near-interface V_O, SiO$_2$ on Si-strained Si$_{0.75}$Ge$_{0.25}$(110) (3.5 Å inside amorphous SiO$_2$ from interface 1, site coordinated by 2 Si, Fermi level at the valence band maximum of Si$_{0.75}$Ge$_{0.25}$, relative to O$_2$ molecules) was studied in HSE06 (remark: one site in one model; not checked against measurements), where its formation energy, charge state 0 equals 5.66 eV.
CHCC adsorbed on the Ir(100) surface was studied in rev-vdW-DF2 (remark: this method missed its lab check), where its reaction energy of formation from gaseous CH$_4$ and gaseous H$_2$ equals 3.73 eV.
cyclo[CH2CH2CH2CH2CH2CH] adsorbed on Al/Ru-terminated RuAl(110) was studied in rev-vdW-DF2 (remark: this method missed its lab check), where its reaction energy of formation from gaseous CH$_4$ and gaseous H$_2$ equals 3.82 eV.
Within r2SCAN, interstitial In near the interface of amorphous HfO2 on amorphous In3GaZn2O8 (0.5 Å into the amorphous HfO2 from interface 1, bonded to 5 O at charge +3, bonded to 5 O + 1 Zn at charge +1, Fermi level at the VBM of amorphous In3GaZn2O8, against tetragonal In) (remark: one site in one model; includes a wider rearrangement of the stack; not converged with the cell's size; not checked against measurements) is found to have a formation energy, charge state +1 of 0.41 eV.
Within RPBE//rev-vdW-DF2, SiClCH₃ on (010)-oriented NiSi with a mixed Ni/Si terminating layer (crystal axes chosen so that b < a < c) (remark: the same calculation in rev-vdW-DF2 missed its lab check) is found to have a ΔE$_{form}$ (ref. CH$_4$(g), SiH$_4$(g), HCl(g), H$_2$(g)) of -0.95 eV.
Within rev-vdW-DF2, additional H atom adsorbed on the Si-terminated (110) surface of Mo$_3$Si carrying 17.7 preadsorbed H per nm² (A = 1.35 nm²) (remark: this method missed its lab check on clean surfaces; the layer rearranges into a higher form than its reference, and a lower one may exist; an adsorbed state may be short-lived; the search may have missed a lower arrangement of the layer) is found to have an E$_f$ [reference species: H$_2$(g)] of -0.01 eV and an adsorption energy penalty vs. the clean surface (positive = weaker binding) of 0.08 eV.
CH$_3$C(C)CH$_3$/D0_23-ZrAl$_3$(110) (Al-terminated) was studied in RPBE//rev-vdW-DF2 (remark: the same calculation in rev-vdW-DF2 missed its lab check), where its reaction energy of formation from gaseous CH$_4$ and gaseous H$_2$ equals 4.57 eV.
interstitial H near the SiO$_2$/Si$_{0.5}$Ge$_{0.5}$(001) interface, with the Si$_{0.5}$Ge$_{0.5}$ strained to Si (1.1 Å into the amorphous SiO2 from interface 2, bonded to 1 O at charge +1, bonded to 1 Si at charge -1, Fermi level at the VBM of Si0.5Ge0.5, against H2 molecules) was studied in HSE06 (remark: one site in one model; its rebonding leaves an atom further out short of a bond; not checked against measurements), where its formation energy, charge state 0 equals 1.17 eV.
a near-interfacial V_Ge center in a SiO$_2$-on-Ge(001) stack (site coordinated to 4 Ge in the Ge layer, 7.7 Å from interface 1, Fermi level at the top of the Ge valence band, with respect to elemental Ge) was studied in HISS (remark: one site in one model; not converged with the cell's size; not checked against measurements), where its formation energy, charge state +1 equals 3.99 eV, its formation energy, charge state 0 equals 3.95 eV, its formation energy, charge state -1 equals 4.07 eV, its formation energy, charge state -2 equals 4.50 eV and its formation energy, charge state -3 equals 5.30 eV.
Within optB88-vdW//rev-vdW-DF2, SiHCl$_2$ on CH$_2$CHCH$_2$-covered, Si-terminated NiSi$_2$(111) (CH$_2$CHCH$_2$ coverage 5.2 nm⁻²) (A = 1.15 nm²) (remark: the same calculation in rev-vdW-DF2 missed its lab check on clean surfaces; the surface itself rearranges; the layer has a lower arrangement that the search missed; the search may have missed a lower arrangement of the layer) is found to have an energy of formation from HCl(g), SiH$_4$(g) and H$_2$(g) of -1.47 eV and an adsorption energy penalty vs. the clean surface (positive = weaker binding) of 1.06 eV.
Within HISS, a Si vacancy near the interface of pseudomorphic Si0.5Ge0.5 on Si(001) (2.0 Å into the Si from interface 1, at a site bonded to 4 Si, Fermi level at the VBM of Si0.5Ge0.5, against Si) (remark: one site in one model; not checked against measurements) is found to have a formation energy, charge state -2 of 5.71 eV.
Within rev-vdW-DF2, CH$_3$O adsorbed on the Rh(211) surface with 1.7 preadsorbed EtCp ligands per nm² (A = 1.78 nm²) (remark: this method missed its lab check on clean surfaces) is found to have an energy of formation from CH$_4$(g), H$_2$O(g) and H$_2$(g) of 0.41 eV.
Within DD-PBE0, F_i in a-In-Ga-Zn-O (In:Ga:Zn = 1:4:1) (site where it relaxes to a fluoride ion in the -1 charge state, F coordinated to Ga (1.90 Å) and In (2.19 Å), Fermi level at the CBM, relative to ½F$_2$) (remark: a learned potential made the glass; not checked against measurements; one site in one model; includes a lasting rearrangement of the glass) is found to have a formation energy of the defect in the -1 charge state of -4.35 eV.
Within optB88-vdW//rev-vdW-DF2, CHCHC on Al/Cu-terminated θ-CuAl$_2$(101) (remark: the same calculation in rev-vdW-DF2 missed its lab check) is found to have a reaction energy of formation from gaseous CH$_4$ and gaseous H$_2$ of 3.99 eV.
atomic H adsorbed on Si-terminated PtSi(011) (axes b < a < c) precovered with 5.1 H per nm² (A = 1.58 nm²) was studied in RPBE//rev-vdW-DF2 (remark: the same calculation in rev-vdW-DF2 missed its lab check on clean surfaces), where its E$_f$ [reference species: H$_2$(g)] equals 0.21 eV and its adsorption energy penalty vs. the clean surface (positive = weaker binding) equals 0.80 eV.
CH$_2$CH$_2$OH on (CH$_3$)$_3$CN/Mo(110) at a precoverage of 2.9 (CH$_3$)$_3$CN/nm² (A = 1.75 nm²) was studied in r2SCAN+rVV10//rev-vdW-DF2 (remark: the same calculation in rev-vdW-DF2 missed its lab check on clean surfaces), where its energy of formation from CH$_4$(g), H$_2$O(g) and H$_2$(g) equals 1.47 eV.
atomic H adsorbed on Si-terminated C54-TiSi2(111) precovered with 5.9 I per nm² (A = 1.36 nm²) was studied in optB88-vdW//rev-vdW-DF2 (remark: the same calculation in rev-vdW-DF2 missed its lab check on clean surfaces; the surface itself rearranges; the layer has a lower arrangement that the search missed), where its E$_f$ [reference species: H$_2$(g)] equals -0.16 eV and its adsorption energy penalty vs. the clean surface (positive = weaker binding) equals 0.09 eV.
Within HSE06, H_i near the SiO$_2$/4H-SiC(1$\bar{1}$00) interface (5.6 Å from interface 2 on the a-SiO$_2$ side, q = +1: 1 O neighbours, q = -1: 1 O neighbours, E$_F$ = E$_{VBM}$(4H-SiC), H$_2$ molecule as reference) (remark: one site in one model; the H stays a proton, with its electrons on the stack's own atoms; not checked against measurements) is found to have a formation energy, charge state 0 of 2.14 eV.
a near-interfacial V_Si center in a HfSiO$_4$-on-Si(001) stack (HfSiO$_4$ on the upper Si(001) face, interface 1, 1.8 Å into the Si, site with 4 Si bonds, E$_F$ = E$_{VBM}$(Si), μ from Si) was studied in HSE06 (remark: one site in one model; the defect moves or rebonds away from this site; not checked against measurements), where its formation energy, charge state +1 equals 2.27 eV.
gallium on the silicon site near the interface of a-SiO$_2$ on a-InGaZnO$_4$ (5.7 Å into the amorphous SiO2 from interface 2, at a site bonded to 4 O, Fermi level at the VBM of amorphous InGaZnO4, against α-Ga and Si) was studied in HSE06 (remark: one site in one model; a hybrid's energy for a metal is a doubtful reference; not checked against measurements), where its formation energy, charge state +1 equals 4.64 eV, its formation energy, charge state 0 equals 6.10 eV and its formation energy, charge state -1 equals 7.02 eV.
CH$_3$NCH(ads) on NiAl(100) with Al termination was studied in RPBE//rev-vdW-DF2 (remark: the same calculation in rev-vdW-DF2 missed its lab check), where its energy of formation from CH$_4$(g), NH$_3$(g) and H$_2$(g) equals 1.66 eV.
Within HISS, interstitial O near the interface of amorphous Al2O3 on amorphous InGa3Zn2O8 (5.8 Å into the amorphous InGa3Zn2O8 from interface 1, bonded to 1 O at charge +2, bonded to 1 Ga + 2 In + 1 Zn at charge -2, Fermi level at the VBM of amorphous InGa3Zn2O8, against O2 molecules) (remark: one site in one model; the defect moves or rebonds away from this site; its depth differs with its charge; not checked against measurements) is found to have a formation energy, charge state -1 of 3.61 eV and a formation energy, charge state -2 of 5.17 eV.
Within optB88-vdW//rev-vdW-DF2, Ni(CH3NC(CH3)NCH2)(Me-amd) adsorbed on Al-terminated Ni2Al3(10-11) (Me-amd: N,N'-dimethylacetamidinate) (remark: the same calculation in rev-vdW-DF2 missed its lab check) is found to have a formation energy referenced to solid Ni and gas-phase CH$_4$, NH$_3$ and H$_2$ of 4.33 eV.
an N vacancy near the interface of SiO2 on GaN(1-100) (1.7 Å into the GaN from interface 1, at a site bonded to 4 Ga, Fermi level at the VBM of GaN, against N2 molecules) was studied in HISS (remark: one site in one model; not checked against measurements), where its formation energy, charge state 0 equals 4.01 eV, its formation energy, charge state -2 equals 12.33 eV and its formation energy, charge state -3 equals 17.31 eV.